Calculated properties

[rev-vdW-DF2] the reaction HfH(cyclo[CCHCHCHCH])Cp(NH)Cl* → HfH(cyclo[CCHCHCHCH])(NH)Cl* + (Cp)* on Hf/N-terminated HfN(100): dTS(Hf-C), breaking bond = 2.80 Å, transition-state imaginary-mode wavenumber with immobile slab atoms, sign dropped = 54 cm^-1, net Bader charge of the adsorbate at the transition state = -2.14 e, ZPE correction to the forward barrier = -0.10 eV
[rev-vdW-DF2] the reaction Hf(CH3)Cp2* → Hf(CH3)(Cp)* + (Cp)* on Si-terminated HfSi(210) (axes b < c < a): dTS(Hf-C), breaking bond = 2.92 Å, transition-state imaginary-mode wavenumber with immobile slab atoms, sign dropped = 69 cm^-1, net Bader charge of the adsorbate at the transition state = -0.15 e, ZPE correction to the forward barrier = -0.01 eV